First-principles data

CCSD(T)//PBE0-D3(BJ) run on gas-phase reaction CrO2(OiPr)2 → CrO2H(OiPr) + Me2CO (remark: not checked against measurements) finished: enthalpy of reaction at 298 K = 131.8 kJ/mol